tetragonal hafnium silicate [I4$_1$/amd, tetragonal], aluminum–fluorine defect pair (Al$_{Si}$–F$_{O}$), charge +1, spin 1/2, about C1 symmetry, nucleus: Hf with 8 O at 2.05 to 2.29 Å, 2.2 Å from the atom with the most spin by r2SCAN on HSE06 geometries (remark: the isotropic part lacks core polarization) => ¹⁷⁷Hf Fermi contact hyperfine interaction -12.6 MHz, ¹⁷⁷Hf anisotropic hyperfine parameter b (A∥ = a + 2b) -0.59 MHz
beta-gallium(III) oxide [C2/m, monoclinic], hafnium–magnesium defect pair (Hf$_{Ga}$–Mg$_{Ga}$), charge +1, spin 1/2, on the Ga site with 6 O at a mean 2.00 Å and the Ga site with 6 O at a mean 2.00 Å, about C1 symmetry, nucleus: O with 2 Ga at 1.92 to 2.09 Å and 1 Mg at 2.12 Å, with the most spin by DD-PBE0 on HSE06 geometries => a$_{iso}$(¹⁷O) -54.1 MHz, electron–nuclear dipolar coupling constant T for ¹⁷O (A∥ = A$_{iso}$ + 2T) -131 MHz, ¹⁷O quadrupole coupling constant -14.3 MHz, site spin magnetisation (Voronoi-cell integration) 0.885 electrons
bare Rh(111), band of the symmetric Rh-O stretch of O bonded to three Rh (2 modes per cell) at the reacting site after the step O2 → O* + O* (O2 dissociates at its O-O bond), 1.0 nm² cell by r2SCAN+rVV10 (remark: not checked against measurements; the product may have lower forms) => absolute IR intensity A per cell (E-field perpendicular to the surface) 11 km/mol
non-crystalline In–Ga–Zn oxide with [In]:[Ga]:[Zn] = 1:2:1, O atom (neighbours Ga at 1.91 Å (which has 3 O), In at 2.09 Å (6 O), In at 2.10 Å (6 O); 3.18 Å from the defect) at an O vacancy (charge 0; the missing O was bonded to 1 In and 2 Ga; nearest metals Ga at 1.5 Å, Ga at 1.8 Å, In at 2.9 Å, In at 2.9 Å and Zn at 3.2 Å) by r2SCAN with a full core hole (remark: such values missed their lab check; a learned potential made the glass) => O K-edge NEXAFS onset shift referenced to the same atom without the defect -0.45 eV, O K-edge absorption centroid shift relative to the same atom without the defect 0.08 eV
hydroxylated wz-ZnO(0001) with 5.6 OH per nm² in bridging positions, those unreacted O-H bonds that were held in place (3 per cell) around the step O-H* + MoO2Cl2 → O-MoO2Cl* + HCl, A$_{cell}$ = 1.1 nm² by finite-field PBEsol (remark: not checked against measurements; the slab has an unscreened polarization field; the product may have lower forms; each bond is taken as a local mode) => total IR absorption intensity of these bonds' stretches in the step's product state (E-field along the surface normal) 24 km/mol
polar orthorhombic (Pca21) Hf0.25Zr0.75O2 with Ga on 12.5% of the cation sites and compensating vacancies on 3.12% of the O sites, stress-free, one quasi-random Zr21Hf7Ga4O62 cell, uniform polarization reversal with oxygen crossing the cation planes, through Pbcm by HSE06 on r2SCAN+rVV10 geometries (remark: the polar phase is strongly distorted; includes an atom's hop to another site) => calculated bandgap energy (at the transition state) 5.0 eV
bixbyite In2O3 [Ia-3], Pd on In's site, on the In site with 6 O neighbours at a mean 2.18 Å, net spin 0 μB at charge +1 and 1 μB at charge 0 by DFT (r2SCAN) (remark: one charge would lose its carrier to a band; such values missed their lab check) => energy released on relaxing charge state +1 from the equilibrium geometry of charge state 0 to its own 1.03 eV, S (q = +1, from the q = 0 geometry) 21, effective phonon energy ħΩ in charge state +1, along the +1/0 configuration coordinate 45 meV, effective phonon energy ħΩ in charge state 0, along the +1/0 configuration coordinate 37 meV
C at the grain boundary of a Σ5 (001) twist bicrystal of fcc Ir, interstitial solute, N/A = 1.35 nm⁻² by PBEsol + spin-orbit coupling + Landauer transport (remark: the same calculation in r2SCAN missed its lab check on pure metals' clean boundaries; may not be converged) => excess specific resistance relative to the clean boundary 0.001 fΩ m², resistance-area product 0.613 fΩ m², average probability of electron reflection 54.1 %, G/A (Landauer) 0.8825 ×10¹⁵ S/m²
interstitial C at the Σ5 (310)[001] symmetric tilt grain boundary in θ-CuAl2, solute coverage of 1.1 nm⁻² by DFT (r2SCAN) (remark: may include another fault beside the boundary) => nearest-neighbor C-Al distance (shortest) 1.99 angstrom, expansion normal to the boundary relative to the clean boundary 0.07 angstrom
α-aluminum oxide, calcium–fluorine defect pair (Ca$_{Al}$–F$_{O}$), charge +1, spin 1/2, about C1 symmetry, nucleus: Al with 6 O at 1.80 to 2.17 Å, 2.17 Å from the atom with the most spin by PBEsol on HSE06 geometries => quadrupole coupling constant C$_Q$(²⁷Al) -6.82 MHz, site spin magnetisation (Voronoi-cell integration) -0.002 electrons
In substituting for Hf near the a-HfO$_2$/a-InGaZn$_4$O$_7$ interface, 2.6 Å from interface 1 in a-HfO$_2$, coordinated by 7 O by TASK (remark: one site in one model; includes a wider rearrangement of the stack; involves a charge at which the stack's own anions bond to each other; the same calculation in HSE06 missed its lab check) => effective U for charge state 0 -0.17 eV
Ni atom dissolved interstitially in amorphous Zr$_2$Al$_2$O$_7$, charge q = +2, average of all cells by DFT (r2SCAN) (remark: a learned potential made the glass) => q$_{Bader}$(Ni) at the migration saddle 1.15 e, total magnetic moment at the transition state of migration 2 Bohr magnetons, d$_{NN}$(Ni) at the migration transition state 1.85 angstrom, E$_{strain}$(TS) of the amorphous host, migration 3.49 eV